First-principles data

We ran DFT-HSE06 on PbLu₂UO₈ [I4̄m2] and found that its theoretical band gap is 1.51 eV. When trisodium phosphate (Na₃PO₄) [P2₁3] is calculated with DFT-r2SCAN, the magnetization M is 0.00 μ_B/atom. We ran DFT-r2SCAN on the neutral Al vacancy in MoAlB MAB phase [Cmcm] and found that its change in total cell magnetization due to one vacancy is 0.00 Bohr magnetons. We ran r²SCAN+rVV10 on the H interstitial in MgSb₂ [Immm] and found that its binding energy of an extra hydrogen atom to the host lattice is -0.67 eV, its volume change on inserting one H atom is 4.9 Å^3 and its change in total magnetization of the cell upon insertion of one H atom is 0.00 Bohr magnetons. We ran the study of adsorption in HSE06+D4 (starting from r²SCAN's structures) on a (001) slab of HfGe [Cmcm] and found that its energy change on hydrogen adsorption using the HSE06 hybrid functional with Grimme's D4 dispersion is -0.65 eV, its energy change on nitrogen adsorption using the HSE06 hybrid functional with Grimme's D4 dispersion is -1.61 eV and its HSE06-D4 adsorption energy of H relative to that of N is 0.96 eV. When NaZr2N3 [C2/m] is calculated with DFT-r2SCAN, the V/N is 12.4 Å³/atom. We ran DFT-r2SCAN on Ca₄PdO₆ [R3̄c] and found that its V/N is 12.6 Å³/atom. When Zn2AsI [I-42d] is calculated with DFT-HSE06, the theoretical band gap is 2.30 eV.